Calculated properties

Calculations on Ga2 Mg6 N1 (Fm-3m) with LDA (remark: doubtful: it includes the strain energy of another functional's geometry) yield a ΔE_f of -0.35 eV atom⁻¹.
With r2SCAN+SOC, we obtain for Nb5Ga2Sb (I4/mcm) a mean density of states in a window of roughly ±0.4 eV centred on E_F of 0.322 states/eV per atom.
With PBEsol, we obtain for F6 Rb3 Rh1 (P-3m1) a ΔE_f of -2.33 eV atom⁻¹.
With PBEsol, we obtain for a substitutional Zr impurity at the Ti site (Zr_{Ti}) in Sn1 Ti2 Zn5 (Pbam) (1 in 8) a mean density of states in a window of roughly ±0.4 eV centred on E_F of 0.417 states/eV per atom.
With r2SCAN, we obtain for La2 O6 Pt1 Zn1 (C2/m) a theoretical maximum bandgap in the neighbourhood of the Fermi energy of 2.113 eV and a theoretical occupied-unoccupied gap of 2.113 eV.
With HISS, we obtain for a neutral Cu vacancy (V_{Cu}) (site 5 of 6) in Ag5 Al1 Cu6 (Cm) (36-atom cell) a mean density of states in a window of roughly ±0.4 eV centred on E_F of 0.218 states/eV per atom.
With MACE-MPA-0 (machine-learned potential), we obtain for Al5 Co1 Ni2 Ru2 (P4mm) (remark: without LO-TO splitting) a maximum zone-center phonon frequency (no LO-TO splitting) of 360 cm^-1.
With SevenNet-0+D3(BJ) (machine-learned potential), we obtain for a substitutional N impurity at the O site (N_{O}) in As1 Ba2 O6 Sc1 (Fm-3m) (1 in 24) a ΔE_sub of 4.55 eV.
With r2SCAN+rVV10, we obtain for a substitutional Cu impurity at the Si site (Cu_{Si}) in Nb5 Si3 (P63/mcm) (1 in 12) a mean density of states in a window of roughly ±0.4 eV centred on E_F of 0.607 states/eV per atom.
With HISS, we obtain for a neutral Ca vacancy (V_{Ca}) in Al1 Ca1 Cu1 Zn1 (R3m) (32-atom cell) a mean density of states in a window of roughly ±0.4 eV centred on E_F of 0.296 states/eV per atom.
With PBEsol, we obtain for a substitutional Mg impurity at the In site (Mg_{In}) in Au4 In1 Sn3 Sr2 (P-4m2) (1 in 4) a mean density of states in a window of roughly ±0.4 eV centred on E_F of 0.390 states/eV per atom.
With PET-MAD-S 1.6 (machine-learned potential), we obtain for a neutral Zn interstitial in Zn4SeTe3 (P-43m) (32-atom cell, from the pure elements) an E_f of 1.92 eV.
Calculations on Cu1 Pd2 Pt6 (P-6m2) with HSE06 yield a ΔE_f of -0.05 eV atom⁻¹.
Calculations on a sheet of Hf2ZrS4Te2 (C2/m) (2 layers) with r2SCAN+SOC yield a CBM depth below vacuum of 4.97 eV.
With r2SCAN, we obtain for a substitutional Bi impurity at the Sn site (Bi_{Sn}) in Cd1 Cu2 S2 Se2 Sn1 (Fmm2) (1 in 4) a unit-cell parameter a of 8.123 Å, a length of lattice vector b of 8.090 Å, a c lattice constant of 11.28 Å, an avg. dopant–NN distance (4 neighbors) of 2.705 Å and a relative change in volume per atom of 1.519 %.
With PBEsol, we obtain for K3 Pd4 Rb5 S4 Se4 (P1) an average volume per atom of 26.3 A^3/atom.
With r2SCAN, we obtain for Ag substituting for Zn (site 2 of 3) in Ba2Au3Zn4Sn (C222) (1 in 12) a ΔE_sub of 0.29 eV.
With r2SCAN, we obtain for Pd substituting for Ir in IrO2 (Pa-3) (1 in 16) a unit-cell parameter a of 4.883 Å, an avg. dopant–NN distance (6 neighbors) of 2.050 Å and a relative change in volume per atom of 0.104 %.
With SevenNet-0 (machine-learned potential), we obtain for Mo1 Se8 Ti5 (P1) (far pair) a pair interaction energy E_int (negative values indicate attraction) of 0.010 eV.
With r2SCAN+D3(BJ), we obtain for H4Hg2N2BrCl (Pmm2) (remark: doubtful) a harmonic average of the effective mass of holes over crystal directions of 0.828 m0.
Calculations on the (110) surface of WRu2Zn (P4/mmm) (6.5 Å film) with HISS (remark: doubtful: it includes the strain energy of another functional's geometry) yield a surface formation energy of 2.96 J m⁻².
Calculations on Cu1 O8 P2 Zn2(001) (P-1) (12.3 Å film) with r2SCAN+D3(BJ) yield a net spin moment of 0.08 μB/atom.
Calculations on Al1 N1 Ti2(10-10) (P63/mmc) (5.1 Å film) with LDA yield a mean density of states in a window of roughly ±0.2 eV centred on E_F of 0.860 states/eV per atom.
With PBEsol, we obtain for a neutral Al vacancy (V_{Al}) in Ag2 Al2 Cu1 (R-3m) (35-atom cell) a mean density of states in a window of roughly ±0.4 eV centred on E_F of 0.324 states/eV per atom.